Computed values

(001) Ag₃S₃Te surface (No. 11), 8.1 Å film; optB88-vdW; density of states N(E) averaged over approximately E_F ± 0.2 eV: 0.351 states/eV per atom
FeGa₇N (No. 107); hybrid DFT (HSE06); calculated bandgap energy: 0.0 eV
Ca₃Zn₁₁ (No. 71); DFT (r2SCAN); enthalpy of formation: -0.3 eV per atom
CuGeHfSi (No. 129); SevenNet-0 (machine-learned potential); Hill-averaged shear modulus G_H: 43.09 GPa; VRH Young's modulus: 115.3 GPa; second-order elastic constant C11: 158.9 GPa; second-order elastic constant C12: 108.5 GPa; second-order elastic constant C13: 93.74 GPa; second-order elastic constant C33: 161.2 GPa
delafossite CuO₂Y (No. 166), Y-site Ba (Ba_{Y}), 1 in 7; DD-RSH-CAM (remark: doubtful); calculated widest DOS gap near the Fermi level E_F: 1.591 eV [observed: undoped CuO2Y (phase not stated): optical gap = 3.5 eV]
(110) Ni₃SbSn₂ surface (No. 63), 17.7 Å film; HSEsol; density of states N(E) averaged over approximately E_F ± 0.2 eV: 0.393 states/eV per atom
Al₂Fe₃Si₃ (No. 2), Al-site Ga (Ga_{Al}) (15-fold site), 1 in 8; PET-OMat-S (machine-learned potential); substitution energy: 0.5 eV
AgCa₂In (No. 225); DFT (r2SCAN) (remark: without LO-TO splitting); highest-frequency Γ mode without LO–TO splitting: 186 cm^-1
(100) Ag₂GeSiSr surface (No. 107), 6.6 Å film; rev-vdW-DF2; density of states N(E) averaged over approximately E_F ± 0.2 eV: 0.398 states/eV per atom
GePt₂SiTi₂ (No. 160); PET-OMAD-S (machine-learned potential); enthalpy of formation: -0.9 eV per atom
(111) In₂OSc₆ surface (No. 225), 5.1 Å film; hybrid DFT (HSE06); work function: 4.1 eV
cobalt (Co), (0001)-oriented film, about 10 Å thick, with Rh for the outermost Co; HISS (remark: doubtful); work function: 5.4 eV
CuFe₂Ni₂Ru (No. 5); PET-OMat-S (machine-learned potential); volume: 12 A^3/atom
W2SnS4Se2 (P1), Cl substituting for S (site 4 of 4), 1 in 16; r²SCAN+rVV10; a-axis lattice constant: 3.338 Å; b: 6.544 Å; c: 9.182 Å; relative change in mean atomic volume: 1.686 %
BaSrAl2Nb2O10 (C2); DFT (r2SCAN) (remark: doubtful); CBM effective mass: 1.60 mₑ
pyrite-type ruthenium dioxide, O-site Si (Si_{O}), 12.5% Si; hybrid DFT (HSE06); density of states N(E) averaged over approximately E_F ± 0.4 eV: 0.395 states/eV per atom
CaAs2 (Pnma), (001) surface, 10.4 Å film; r²SCAN+D3(BJ)+SOC; calculated bandgap energy: 0.0 eV
Co₃FeGa₄ (No. 123); DFT (r2SCAN) (remark: doubtful); volume: 12 A^3/atom
Ga4Al4Se7S (P3m1), neutral Al vacancy (site 2 of 4), 48-atom cell; r²SCAN+D3(BJ); mean outward NN displacement Δr around the defect: -0.658 Å; largest displacement magnitude among host-lattice atoms: 1.274 Å
(010) Au₃Cu₂In surface (No. 65), 12.9 Å film; hybrid DFT (HSE06); work function: 4.5 eV
(100) IrTi₄Zr surface (No. 12), 8.1 Å film; rev-vdW-DF2; work function: 3.5 eV
Ni₂Ta₃ (No. 139), neutral vacant Ta site (Vac_{Ta}) (14-fold site), 25-atom cell, Ta-rich; hybrid DFT (HSE06) (remark: doubtful: it includes the strain energy of another functional's geometry); formation energy: 3.6 eV
Sc4PtNi2Au (R-3m), (11-20) surface, 4.6 Å film; DFT (r2SCAN); mean nearest-neighbour (NN) spacing: 2.550 Å; film thickness measured between the outermost atomic centers: 2.438 Å; shortest interatomic distance: 2.486 Å
Mg₃O₆Sn₂Zn (No. 6), neutral vacant Sn site (Vac_{Sn}) (site 1 of 2), 24-atom cell, from the pure elements; HSE06+D3(BJ) (remark: doubtful: it includes the strain energy of another functional's geometry); formation energy: 1.9 eV
Hf5AlPb2 (I4/mcm), (101) surface, 4.9 Å film; hybrid DFT (HSE06) (remark: doubtful: it includes the strain energy of another functional's geometry); γ_surf: 1.5 J/m²
InSSbSe₂, neutral vacant In site (Vac_{In}) in a sheet, 35-atom cell; r²SCAN+D3(BJ) (remark: doubtful: the cells may differ in a second way, such as a distortion that only some of them made, so their differences needn't come from the stated change); work function: 5.6 eV
(100) Al₃Ir surface (No. 136), 13.1 Å film; DFT (PBEsol); work function: 4.4 eV
Mg₃SSeSnTe₂ (No. 8); MN15; median of the optical transition energies: 5.949 eV
AgK₂LiS₄Ti (No. 1); DFT (r2SCAN); enthalpy of formation: -1.3 eV per atom
Ti3Fe (Pm-3n); EAM (force field); compression modulus: 124 GPa
AgAl₂Mn (No. 123); PET-OMat-S (machine-learned potential); second-order elastic constant C44: 50.65 GPa; Poisson's ratio from the Hill-averaged bulk and shear moduli: 0.275; polycrystalline P-wave velocity: 5.538 km s⁻¹; transverse acoustic velocity v_T in polycrystalline form: 3.083 km s⁻¹; Debye temperature from elastic constants: 416.1 K
(001) BeCsF₃ surface (No. 19), 12.9 Å film; HISS+SOC; electron affinity (EA): 0.4 eV